DFT results

Crystal  Space group  Case  Functional  Remark  Substitution energy E_sub [eV]
Mg2Fe3P  R-3m  Ru substituting for Fe, 1 in 12  HSE  not the ground state; doubtful  -1.50